Relaxed structures from a DFT study of these cases:
- an N vacancy with added 2 F near the interface of SiO2 on the polar faces of Al0.25Ga0.75N
- an N vacancy near the interface of SiO2 on the polar faces of Al0.25Ga0.75N

They can include metastable forms and reference structures, such as a clean host or a free molecule. Learned potentials proposed many of the starting structures, and made any amorphous part.

A periodic cell (Al20F2Ga59H6N74O73Si33, charge -3), relaxed in r2SCAN:
267
Lattice="11.4786 0 0 -0.4415 11.4701 0 0.8757 -0.6175 24.9292" pbc="T T T"
N 2.334 8.816 0.406
N 8.516 7.146 0.482
N 4.651 11.042 0.54
N 9.44 4.131 0.631
N 5.448 7.911 0.641
N 6.274 4.867 0.698
N 3.33 5.69 0.669
N 0.193 6.419 0.652
N 1.912 0.399 0.823
N 7.262 1.883 0.818
N 1.07 3.367 0.799
N 10.785 9.533 0.801
N 7.813 10.315 0.824
N 10.413 1.112 0.884
N 4.166 2.667 0.898
Ga 8.066 5.369 1.234
Ga 1.954 7.004 1.234
Ga 10.33 7.683 1.21
Ga 4.125 9.278 1.19
Al 1.085 10.044 1.243
Ga 6.817 0.069 1.325
Ga 3.774 0.823 1.285
Ga 11.193 4.673 1.304
Al 5.053 6.147 1.339
Ga 7.246 8.496 1.286
Al 0.631 1.634 1.432
Ga 9.051 2.368 1.373
Ga 2.824 3.944 1.39
Al 9.526 10.832 1.402
Ga 5.94 3.142 1.459
N 1.151 9.952 3.147
N 3.77 0.821 3.237
N 11.219 4.657 3.235
N 8.081 5.408 3.198
N 5.052 6.182 3.227
N 2.02 6.978 3.201
N 10.327 7.685 3.168
N 7.207 8.449 3.214
N 4.154 9.194 3.168
N 6.817 0.061 3.257
N 0.677 1.613 3.283
N 9.024 2.375 3.302
N 2.854 3.961 3.31
N 9.502 10.764 3.26
N 5.947 3.172 3.358
Al 5.469 7.952 3.832
Al 2.43 8.726 3.847
Ga 10.837 9.467 3.838
Ga 2 0.292 3.866
Ga 10.376 1.091 3.906
Ga 7.255 1.85 3.934
Ga 4.164 2.614 3.932
Ga 1.081 3.405 3.929
Ga 9.446 4.177 3.904
Al 6.365 4.936 3.89
Al 3.307 5.708 3.879
Ga 0.215 6.445 3.857
Ga 8.569 7.182 3.86
Ga 7.717 10.245 3.873
Ga 4.616 10.989 3.893
N 5.474 7.979 5.719
N 2.468 8.693 5.745
N 2.004 0.293 5.791
N 10.379 1.075 5.82
N 7.247 1.81 5.846
N 1.051 3.407 5.841
N 9.508 4.18 5.83
N 6.384 4.92 5.764
N 3.282 5.703 5.76
N 0.253 6.406 5.805
N 8.596 7.192 5.789
N 10.842 9.465 5.765
N 7.696 10.269 5.801
N 4.659 10.961 5.828
N 4.162 2.592 5.851
Al 6.832 0.045 6.42
Ga 9.04 2.363 6.43
Al 1.996 6.946 6.408
Ga 10.375 7.694 6.447
Ga 7.249 8.46 6.428
Al 4.2 9.209 6.426
Ga 1.13 9.976 6.449
Ga 9.505 10.737 6.421
Ga 3.767 0.778 6.513
Ga 0.684 1.581 6.46
Ga 5.937 3.142 6.482
Ga 2.839 3.909 6.469
Al 11.248 4.659 6.455
Ga 8.133 5.416 6.497
Ga 5.06 6.188 6.463
N 6.881 0.068 8.267
N 9.045 2.359 8.327
N 11.248 4.629 8.324
N 2.008 6.925 8.278
N 4.259 9.152 8.304
N 9.536 10.718 8.339
N 3.76 0.784 8.445
N 0.719 1.53 8.371
N 5.903 3.168 8.412
N 2.87 3.852 8.382
N 8.088 5.39 8.429
N 5.119 6.161 8.405
N 10.363 7.707 8.369
N 7.24 8.424 8.353
N 1.153 10.016 8.375
Ga 10.378 1.071 8.935
Ga 7.736 10.228 8.921
Ga 7.268 1.861 8.969
Al 4.157 2.581 9.007
Ga 9.479 4.13 9.023
Ga 0.234 6.424 8.978
Al 5.535 7.912 9.018
Ga 2.468 8.7 8.982
Al 2.009 0.289 9.084
Ga 1.09 3.334 9.056
Al 6.363 4.895 9.12
Ga 3.321 5.645 9.052
Ga 8.598 7.187 9.074
Ga 10.883 9.472 9.065
Ga 4.732 10.953 9.118
N 10.284 1.098 10.827
N 4.099 2.618 10.818
N 7.754 10.231 10.829
N 1.855 0.297 10.924
N 7.262 1.858 10.887
N 9.457 4.062 10.929
N 0.263 6.45 10.866
N 5.543 7.919 10.904
N 2.511 8.692 10.905
N 1.008 3.254 10.988
N 3.269 5.672 10.97
N 8.617 7.182 10.996
N 10.889 9.492 11.03
N 6.36 4.894 11.064
Ga 6.731 0.025 11.326
Al 4.238 9.169 11.426
Ga 9.51 10.768 11.35
Al 9.004 2.314 11.54
Ga 5.833 3.044 11.544
Ga 11.248 4.65 11.522
Al 1.973 6.931 11.511
Al 0.542 1.459 11.556
Ga 2.812 3.826 11.643
Ga 7.305 8.485 11.626
Ga 8.188 5.374 11.65
Ga 10.416 7.68 11.713
Ga 1.25 10.02 11.738
Ga 3.802 0.785 11.837
Ga 5.005 6.176 11.778
F 4.63 9.302 13.021
O 6.919 -0.031 13.101
O 11.575 0.865 13.155
O 9.259 2.139 13.244
O 5.311 2.358 13.155
H 2.742 3.826 13.173
F 1.932 6.94 13.164
H 10.478 7.791 13.23
O 11.274 5.049 13.279
O 8.603 5.323 13.415
O 7.561 8.954 13.376
O 1.79 9.753 13.474
O 4.906 6.282 13.626
Si 10.202 1.07 14.002
Si 7.364 10.437 13.983
O 8.919 11.102 14.061
Si 10.003 5.289 14.206
Si 5.273 2.537 14.726
Si 2.707 9.488 14.763
O 6.383 3.708 14.96
Si 4.124 6.605 15.006
O 3.438 8.059 15.02
O 3.811 10.675 14.952
O 3.766 2.923 15.213
O 10.056 6.629 15.19
O 10.08 4.114 15.325
O 2.986 5.454 15.311
O 6.544 10.41 15.402
O 10.657 1.581 15.484
O 5.713 1.255 15.616
O 1.15 3.422 15.701
Si 5.56 -0.352 15.764
Si 2.69 3.955 15.828
Si 11.071 3.064 16.011
O 7.777 5.694 16.072
O 1.766 9.625 16.093
Si 7.147 4.195 16.261
O 5.105 6.604 16.388
Si 8.969 6.784 16.351
O 8.578 8.365 16.569
O 8.15 3.065 16.837
O 10.777 9.853 16.775
Si 0.801 9.52 17.323
O 4.807 10.725 17.319
O 2.947 3.949 17.422
O 6.005 4.346 17.413
Si 9.327 9.532 17.41
O 10.662 3.114 17.613
O 8.384 10.834 17.671
Si 5.589 5.872 17.759
O 9.499 6.357 17.837
O 0.856 8.044 18.049
Si 9.117 3.045 18.134
O 1.246 10.638 18.443
O 6.916 6.415 18.608
Si 5.256 -0.289 18.846
Si 3.098 4.742 18.788
O 4.359 5.767 18.814
O 9.742 9.071 18.925
Si 8.339 0.171 19.011
O 8.899 1.68 18.968
O 1.786 5.662 19.043
Si 8.434 5.893 18.97
O 4.31 1.023 19.053
O 8.642 4.281 19.1
O 6.755 0.176 19.211
Si 1.312 7.177 19.339
O 4.35 9.904 19.77
Si 1.56 -0.261 19.949
O 3.305 3.545 19.861
O 2.553 7.955 20.023
O 2.005 1.287 20.14
Si 3.497 1.962 20.102
Si 9.821 9.96 20.279
O 8.506 10.885 20.324
O 11.509 -0.486 20.418
O 8.879 6.563 20.373
O 11.559 6.986 20.391
Si 3.225 9.239 20.727
O 2.084 10.372 20.949
Si 10.151 7.212 21.119
O 9.931 8.796 21.383
O 4.374 1.934 21.466
O 5.821 -0.256 22.047
O 3.672 8.726 22.22
Si 5.269 1.159 22.542
O 10.142 6.5 22.608
O 6.17 8.621 23.106
O 5.39 4.186 23.177
O 11.51 4.263 23.221
O 1.618 7.287 23.187
O 6.47 1.929 23.326
O 10.24 1.895 23.325
O 8.815 4.08 23.327
O 2.787 4.678 23.294
O 1.573 0.85 23.442
O 7.42 6.228 23.369
O 4.699 6.6 23.489
Si 2.74 8.37 23.522
Ga 6.037 10.36 23.487
O 7.788 10.886 23.528
Ga 1.223 5.555 23.633
O 8.709 8.306 23.602
O 10.357 10.323 23.603
O 4.146 0.635 23.672
Si 10.245 3.441 23.748
Ga 7.053 3.706 23.69
Si 8.967 6.725 23.695
O 2.003 9.833 23.677
Ga 11.312 0.568 23.843
Si 4.236 5.059 23.802
Si 6.173 7.224 23.799
Si 2.741 -0.077 23.996
Si 8.883 9.841 23.991
H 8.101 1.233 24.723
H 1.975 2.734 24.704
H 11.609 9.004 24.711
H 5.136 2.087 24.815

A periodic cell (Al20F2Ga59H6N74O73Si33, charge -2, net moment 1 μB), relaxed in r2SCAN:
267
Lattice="11.4786 0 0 -0.4415 11.4701 0 0.8757 -0.6175 24.9292" pbc="T T T"
N 2.331 8.814 0.42
N 8.514 7.145 0.491
N 9.438 4.129 0.646
N 4.65 11.041 0.553
N 6.271 4.866 0.712
N 3.327 5.69 0.684
N 0.191 6.418 0.665
N 5.445 7.912 0.655
N 1.911 0.398 0.837
N 7.26 1.881 0.832
N 1.068 3.367 0.812
N 10.783 9.533 0.815
N 7.811 10.313 0.836
N 10.41 1.109 0.897
N 4.165 2.666 0.912
Ga 8.063 5.369 1.238
Ga 1.952 7.005 1.242
Ga 10.327 7.683 1.215
Ga 4.123 9.278 1.197
Ga 6.815 0.067 1.331
Ga 3.773 0.822 1.292
Ga 11.19 4.672 1.311
Al 5.051 6.148 1.347
Ga 7.244 8.495 1.292
Al 1.083 10.044 1.251
Al 0.629 1.633 1.439
Ga 9.049 2.366 1.382
Ga 2.821 3.944 1.397
Al 9.523 10.831 1.412
Ga 5.939 3.141 1.468
N 11.217 4.658 3.248
N 8.08 5.411 3.209
N 5.05 6.186 3.24
N 2.017 6.982 3.215
N 10.324 7.689 3.179
N 7.204 8.452 3.228
N 4.151 9.197 3.183
N 1.149 9.955 3.162
N 6.815 0.062 3.27
N 3.768 0.822 3.252
N 0.674 1.614 3.294
N 9.021 2.375 3.316
N 2.852 3.962 3.322
N 9.498 10.766 3.276
N 5.947 3.173 3.372
Al 5.466 7.956 3.84
Ga 10.834 9.469 3.843
Ga 1.997 0.295 3.869
Ga 10.374 1.093 3.912
Ga 7.254 1.849 3.942
Ga 4.162 2.617 3.933
Ga 1.078 3.405 3.932
Ga 9.443 4.179 3.906
Al 6.364 4.939 3.891
Al 3.304 5.712 3.88
Ga 0.212 6.448 3.857
Ga 8.567 7.185 3.863
Al 2.428 8.73 3.855
Ga 7.712 10.248 3.882
Ga 4.614 10.99 3.899
N 5.469 7.987 5.737
N 2.001 0.299 5.804
N 10.379 1.078 5.833
N 9.504 4.182 5.839
N 6.384 4.926 5.77
N 3.279 5.71 5.766
N 0.249 6.412 5.813
N 8.594 7.199 5.799
N 2.466 8.702 5.764
N 10.841 9.471 5.777
N 7.69 10.277 5.82
N 4.656 10.967 5.846
N 7.246 1.809 5.863
N 4.161 2.6 5.861
N 1.048 3.409 5.851
Al 6.825 0.05 6.438
Ga 9.04 2.366 6.431
Al 1.991 6.951 6.404
Ga 10.372 7.701 6.447
Ga 7.248 8.466 6.431
Al 4.197 9.217 6.439
Ga 9.501 10.741 6.424
Ga 3.764 0.787 6.501
Ga 0.681 1.585 6.465
Ga 5.941 3.148 6.474
Ga 2.834 3.918 6.459
Al 11.245 4.664 6.451
Ga 8.133 5.423 6.495
Ga 5.058 6.191 6.458
Ga 1.125 9.984 6.454
N 6.857 0.071 8.303
N 9.045 2.36 8.336
N 11.249 4.634 8.325
N 2.004 6.933 8.279
N 4.257 9.169 8.336
N 9.527 10.724 8.348
N 3.755 0.807 8.446
N 0.72 1.531 8.391
N 5.908 3.177 8.413
N 2.867 3.867 8.379
N 8.089 5.398 8.435
N 5.117 6.164 8.408
N 10.362 7.72 8.376
N 7.24 8.432 8.364
N 1.148 10.033 8.395
Ga 10.373 1.071 8.94
Ga 7.734 10.233 8.93
Ga 7.269 1.874 8.973
Al 4.163 2.61 8.966
Ga 1.088 3.346 9.047
Ga 9.48 4.136 9.015
Ga 3.318 5.659 9.039
Ga 0.227 6.431 8.971
Al 5.542 7.908 9.011
Ga 2.452 8.702 8.976
Al 2.017 0.301 9.071
Al 6.367 4.901 9.115
Ga 8.599 7.194 9.074
Ga 10.87 9.484 9.071
Ga 4.701 10.98 9.121
N 10.314 1.095 10.838
N 4.112 2.658 10.793
N 7.747 10.242 10.842
N 7.283 1.88 10.899
N 9.466 4.07 10.921
N 0.253 6.456 10.86
N 5.553 7.891 10.905
N 2.489 8.68 10.904
N 1.956 0.325 10.967
N 1.019 3.265 10.986
N 3.266 5.682 10.965
N 8.62 7.195 11
N 10.897 9.524 11.044
N 6.364 4.883 11.07
Ga 6.783 0.058 11.362
Al 4.224 9.073 11.385
Ga 9.502 10.78 11.411
Al 9.034 2.329 11.54
Ga 11.243 4.659 11.516
Al 1.954 6.924 11.507
Ga 3.763 0.941 11.642
Al 0.56 1.484 11.567
Ga 5.859 3.047 11.568
Ga 2.796 3.873 11.642
Ga 8.198 5.38 11.645
Ga 7.307 8.487 11.633
Ga 10.418 7.688 11.719
Ga 5.012 6.15 11.776
Ga 1.244 10.005 11.754
F 4.627 9.571 12.893
O 6.961 0.038 13.131
O 5.219 2.254 13.122
O 11.624 0.873 13.157
O 9.299 2.142 13.238
H 2.784 3.809 13.167
F 1.913 6.967 13.158
H 10.482 7.814 13.236
O 11.291 5.058 13.27
O 8.617 5.315 13.401
O 7.522 8.97 13.379
O 1.824 9.815 13.471
O 4.917 6.271 13.612
Si 10.24 1.07 13.993
Si 7.377 10.457 13.988
O 8.964 11.084 13.979
Si 10.015 5.281 14.199
Si 5.25 2.508 14.707
Si 2.719 9.502 14.769
O 6.394 3.663 14.87
O 3.489 8.084 14.927
Si 4.131 6.61 14.991
O 3.82 10.688 14.964
O 3.757 2.939 15.185
O 10.062 6.617 15.179
O 10.081 4.091 15.296
O 2.983 5.467 15.293
O 6.566 10.437 15.408
O 10.672 1.563 15.481
O 5.7 1.258 15.629
O 1.146 3.426 15.68
Si 5.57 -0.35 15.788
Si 2.683 3.967 15.818
Si 11.073 3.056 16.004
O 7.767 5.682 16.013
O 1.777 9.571 16.091
Si 7.137 4.181 16.189
Si 8.961 6.764 16.331
O 5.096 6.625 16.371
O 8.579 8.346 16.553
O 8.137 3.063 16.797
O 10.788 9.821 16.769
O 5.97 4.337 17.314
Si 0.807 9.49 17.328
O 4.814 10.704 17.328
O 2.938 3.948 17.406
Si 9.335 9.504 17.406
O 10.648 3.112 17.595
Si 5.582 5.855 17.725
O 8.393 10.807 17.657
O 9.485 6.319 17.81
Si 9.097 3.032 18.104
O 0.861 8.017 18.055
O 1.26 10.616 18.433
O 6.911 6.38 18.572
Si 3.098 4.724 18.783
O 4.364 5.743 18.789
Si 5.263 -0.317 18.862
O 8.886 1.661 18.925
O 9.744 9.041 18.919
Si 8.345 0.148 18.997
Si 8.426 5.865 18.953
O 4.319 0.995 19.064
O 8.617 4.253 19.081
O 1.788 5.641 19.052
O 6.764 0.144 19.21
Si 1.312 7.154 19.352
O 3.313 3.52 19.842
O 4.357 9.872 19.775
Si 1.568 -0.283 19.942
O 2.552 7.931 20.036
O 2.007 1.267 20.132
Si 3.5 1.941 20.104
Si 9.824 9.936 20.272
O 8.52 10.875 20.311
O 8.874 6.54 20.352
O 11.552 6.965 20.394
O 11.077 10.952 20.405
Si 3.227 9.217 20.735
O 2.091 10.356 20.946
Si 10.139 7.19 21.113
O 9.917 8.774 21.378
O 4.367 1.926 21.474
O 5.82 -0.257 22.052
O 3.67 8.715 22.232
Si 5.266 1.157 22.551
O 10.123 6.484 22.604
O 6.165 8.62 23.12
O 5.386 4.184 23.191
O 11.506 4.26 23.237
O 1.611 7.286 23.203
O 6.465 1.927 23.338
O 10.235 1.892 23.341
O 8.812 4.079 23.346
O 2.783 4.674 23.309
O 7.412 6.225 23.382
O 1.572 0.85 23.458
O 4.694 6.599 23.505
Si 2.737 8.366 23.533
Ga 6.035 10.36 23.492
O 7.786 10.884 23.542
Ga 1.22 5.552 23.642
O 8.708 8.303 23.612
O 10.357 10.318 23.612
O 4.147 0.63 23.684
Ga 7.048 3.703 23.699
Si 8.961 6.72 23.7
O 2.003 9.831 23.69
Si 10.242 3.438 23.76
Si 4.232 5.058 23.814
Si 6.168 7.223 23.81
Ga 11.309 0.564 23.851
Si 2.74 -0.079 24.007
Si 8.882 9.837 23.999
H 8.1 1.232 24.736
H 1.972 2.734 24.716
H 11.606 9.007 24.724
H 5.137 2.086 24.828

A periodic cell (Al20F2Ga59H6N74O73Si33, charge -4, net moment 1 μB), relaxed in r2SCAN:
267
Lattice="11.4786 0 0 -0.4415 11.4701 0 0.8757 -0.6175 24.9292" pbc="T T T"
N 2.326 8.82 0.389
N 8.516 7.146 0.472
N 4.655 11.04 0.531
N 9.44 4.129 0.622
N 0.196 6.417 0.648
N 5.445 7.91 0.634
N 6.274 4.863 0.694
N 3.335 5.684 0.661
N 1.909 0.396 0.818
N 7.264 1.881 0.817
N 1.07 3.363 0.801
N 10.788 9.539 0.802
N 7.818 10.318 0.817
N 10.414 1.11 0.886
N 4.166 2.659 0.9
Ga 8.067 5.371 1.233
Ga 1.959 7.006 1.234
Ga 10.332 7.682 1.21
Ga 4.12 9.278 1.189
Ga 6.816 0.067 1.328
Ga 3.777 0.814 1.29
Ga 11.192 4.673 1.306
Al 5.055 6.147 1.336
Ga 7.246 8.495 1.288
Al 1.089 10.041 1.251
Al 0.632 1.632 1.437
Ga 9.051 2.37 1.377
Ga 2.825 3.942 1.391
Al 9.527 10.831 1.409
Ga 5.94 3.138 1.461
N 3.771 0.819 3.244
N 11.219 4.654 3.239
N 8.08 5.406 3.201
N 5.053 6.18 3.229
N 2.023 6.974 3.209
N 10.328 7.684 3.171
N 7.204 8.451 3.22
N 4.154 9.19 3.176
N 1.154 9.95 3.154
N 6.818 0.062 3.262
N 0.678 1.611 3.288
N 9.024 2.374 3.307
N 2.856 3.96 3.314
N 9.502 10.763 3.267
N 5.947 3.172 3.362
Al 5.469 7.951 3.835
Al 2.432 8.721 3.849
Ga 10.837 9.463 3.843
Ga 2.002 0.29 3.871
Ga 10.376 1.09 3.911
Ga 7.256 1.849 3.938
Ga 4.165 2.612 3.935
Ga 1.082 3.404 3.931
Ga 9.447 4.177 3.906
Al 6.366 4.935 3.891
Al 3.308 5.707 3.881
Ga 0.217 6.443 3.859
Ga 8.57 7.182 3.858
Ga 7.715 10.244 3.88
Ga 4.617 10.984 3.895
N 5.475 7.974 5.727
N 2.006 0.291 5.801
N 10.381 1.072 5.829
N 1.052 3.404 5.849
N 9.511 4.176 5.839
N 6.386 4.917 5.77
N 3.284 5.699 5.767
N 0.255 6.4 5.817
N 8.597 7.188 5.795
N 2.469 8.689 5.753
N 10.843 9.462 5.776
N 7.697 10.269 5.814
N 4.66 10.958 5.838
N 7.248 1.806 5.855
N 4.163 2.59 5.861
Al 6.83 0.043 6.425
Ga 9.04 2.36 6.431
Al 1.997 6.941 6.408
Ga 10.376 7.689 6.447
Ga 7.251 8.457 6.428
Al 4.201 9.205 6.425
Ga 1.132 9.973 6.45
Ga 9.506 10.734 6.426
Ga 3.769 0.775 6.515
Ga 0.686 1.578 6.462
Ga 5.938 3.139 6.485
Ga 2.84 3.905 6.471
Al 11.249 4.655 6.459
Ga 8.136 5.414 6.498
Ga 5.062 6.184 6.464
N 6.875 0.065 8.278
N 9.044 2.356 8.335
N 11.249 4.623 8.334
N 2.01 6.92 8.283
N 4.261 9.144 8.308
N 0.721 1.527 8.38
N 5.904 3.165 8.421
N 2.87 3.849 8.389
N 8.089 5.386 8.438
N 5.121 6.156 8.413
N 10.364 7.702 8.376
N 7.242 8.42 8.36
N 1.156 10.015 8.382
N 9.535 10.716 8.351
N 3.761 0.782 8.455
Ga 10.38 1.072 8.934
Ga 7.733 10.224 8.921
Ga 7.268 1.858 8.972
Al 4.157 2.579 9.009
Ga 9.479 4.127 9.026
Ga 0.236 6.42 8.978
Al 5.539 7.906 9.019
Ga 2.468 8.696 8.98
Al 2.01 0.287 9.087
Ga 1.092 3.33 9.061
Al 6.365 4.893 9.121
Ga 3.324 5.641 9.052
Ga 8.599 7.184 9.075
Ga 10.886 9.466 9.058
Ga 4.725 10.945 9.117
N 10.286 1.098 10.832
N 4.101 2.621 10.822
N 7.75 10.231 10.834
N 1.858 0.296 10.931
N 7.263 1.855 10.894
N 9.459 4.058 10.938
N 0.268 6.447 10.87
N 5.549 7.915 10.909
N 2.515 8.689 10.907
N 1.01 3.249 10.999
N 3.272 5.671 10.975
N 8.62 7.181 11.003
N 10.894 9.488 11.028
N 6.363 4.893 11.069
Ga 6.725 0.024 11.338
Ga 9.514 10.763 11.322
Al 4.247 9.173 11.409
Al 9.004 2.309 11.546
Ga 5.837 3.044 11.54
Ga 11.251 4.648 11.523
Al 1.978 6.93 11.511
Al 0.541 1.454 11.565
Ga 2.814 3.827 11.646
Ga 7.31 8.485 11.631
Ga 8.19 5.372 11.65
Ga 10.42 7.677 11.71
Ga 1.252 10.015 11.731
Ga 3.802 0.794 11.839
Ga 5.008 6.176 11.776
F 4.619 9.317 13.011
O 6.936 -0.024 13.113
O 11.567 0.855 13.165
O 5.321 2.367 13.158
H 2.748 3.832 13.177
F 1.941 6.936 13.167
H 10.485 7.787 13.228
O 9.256 2.129 13.253
O 11.276 5.047 13.284
O 8.603 5.323 13.42
O 7.569 8.96 13.383
O 1.781 9.748 13.473
O 4.912 6.284 13.63
Si 10.198 1.064 14.018
Si 7.368 10.438 14
O 8.91 11.108 14.133
Si 10.004 5.293 14.206
Si 5.274 2.539 14.727
Si 2.703 9.488 14.755
O 6.38 3.712 14.969
Si 4.128 6.609 15.004
O 3.445 8.065 15.019
O 3.798 10.683 14.95
O 3.766 2.924 15.213
O 10.055 6.636 15.189
O 10.082 4.125 15.335
O 2.989 5.459 15.314
O 6.525 10.396 15.407
O 10.666 1.591 15.493
O 5.712 1.255 15.616
O 1.153 3.433 15.712
Si 5.548 -0.352 15.763
Si 2.695 3.96 15.829
Si 11.074 3.074 16.017
O 7.774 5.701 16.071
O 1.761 9.615 16.085
Si 7.147 4.202 16.266
Si 8.966 6.791 16.347
O 5.103 6.607 16.392
O 8.572 8.372 16.562
O 8.152 3.072 16.839
O 10.772 9.859 16.764
Si 0.794 9.524 17.314
O 4.79 10.728 17.317
O 2.963 3.952 17.421
O 6.009 4.352 17.421
Si 9.321 9.542 17.4
O 10.663 3.124 17.62
O 8.38 10.846 17.66
Si 5.588 5.878 17.764
O 9.497 6.364 17.832
O 0.843 8.049 18.042
Si 9.117 3.054 18.138
O 1.241 10.648 18.425
O 6.915 6.426 18.606
Si 5.247 -0.283 18.843
Si 3.098 4.746 18.789
O 4.36 5.77 18.82
O 9.732 9.078 18.913
Si 8.333 0.177 19.005
O 4.305 1.032 19.043
O 8.896 1.686 18.967
O 1.783 5.667 19.023
Si 8.434 5.904 18.97
O 8.64 4.291 19.099
O 6.749 0.184 19.195
Si 1.307 7.18 19.329
O 4.343 9.909 19.762
Si 1.554 -0.256 19.935
O 3.297 3.549 19.861
O 2.552 7.958 20.001
O 2.001 1.291 20.128
Si 3.494 1.965 20.103
Si 9.816 9.965 20.269
O 8.497 10.885 20.314
O 11.498 -0.472 20.39
O 8.877 6.579 20.365
O 11.555 6.982 20.377
Si 3.219 9.239 20.72
O 2.071 10.368 20.928
Si 10.154 7.215 21.119
O 9.945 8.803 21.368
O 4.373 1.929 21.459
O 5.818 -0.26 22.038
O 3.664 8.722 22.204
Si 5.268 1.153 22.541
O 10.139 6.5 22.598
O 6.172 8.615 23.085
O 5.391 4.184 23.16
O 11.507 4.267 23.205
O 1.612 7.289 23.165
O 6.469 1.925 23.314
O 10.249 1.897 23.308
O 8.813 4.071 23.31
O 2.789 4.679 23.281
O 1.573 0.854 23.433
O 7.422 6.231 23.358
O 4.7 6.596 23.477
Si 2.731 8.373 23.515
Ga 6.036 10.354 23.485
O 7.788 10.881 23.508
Ga 1.225 5.555 23.636
O 8.718 8.312 23.584
O 1.998 9.841 23.649
O 10.358 10.33 23.586
O 4.141 0.637 23.663
Si 10.245 3.441 23.74
Ga 7.051 3.703 23.692
Si 8.966 6.729 23.692
Si 4.238 5.055 23.797
Si 6.171 7.224 23.793
Ga 11.313 0.572 23.85
Si 2.736 -0.076 23.994
Si 8.886 9.845 23.986
H 8.104 1.231 24.721
H 1.975 2.729 24.706
H 11.613 9.011 24.712
H 5.133 2.08 24.817
